DFT results

compound & symmetry & theory & magnetic moment [μB/atom] \\
\hline
ScFeC2 & P4/nmm & PBEsol & 0.2 \\